Simulation summary

r2SCAN+rVV10 gives AgCoP (P4/nmm) a total magnetic moment per atom of 0.21 Bohr magnetons per atom.
DFT-HSE06 gives Pd6In3Hf2Ga (Cmmm) a N(E) within ~0.4 eV of E_F of 0.275 states/eV per atom.
DFT-PBEsol gives TiAlMoNi (Cmm2) (remark: doubtful: the cell and its end members may not have kept one structure) a ΔH_mix relative to Ti2MoNi (P4/mmm) and Al2MoNi (P4/mmm) of -3.421 meV/atom.
rSCAN predicts that ZnZrIrNi (F-43m) (on the lattice of MgZrIrNi) (remark: doubtful) has a total magnetic moment per atom of 0.07 Bohr magnetons per atom.
HSEsol predicts that Ga2AlP2Sb (I-4m2) has a calculated smallest direct gap of 1.219 eV.
r2SCAN+SOC gives MgRuIrSn (F-43m) a ΔH_f of -0.30 eV atom⁻¹.
DFT-HSE06 predicts that GaAlN2 (P3m1) (+2.4% biaxial strain in the (10-10) plane, other dimensions held) has a calculated bandgap of 3.71 eV.
DFT-PBEsol gives ZrRuAuZn (Pmmm) a bulk modulus of 177 GPa.
PBEsol+DMFT predicts that MoZn4 (Im-3m) has a largest local d moment surviving at long times in the paramagnet of 1.507 μB and a maximum instantaneous local moment of a d shell of 2.156 μB.
OFR2 gives Mg4TeS2Se (Pmm2) a CBM effective mass of 0.28 m₀.
DFT-HSE06 gives AgSnGaF6 (P312) (-3% biaxial strain in the (11-20) plane) a calculated smallest direct gap of 4.441 eV.
DFT-r2SCAN predicts that HfZr2Ru3 (P4/mmm) (-3% uniaxial strain along [001]) has a lowest optical phonon frequency at Γ (imaginary shown as negative) of 80.18 cm^-1.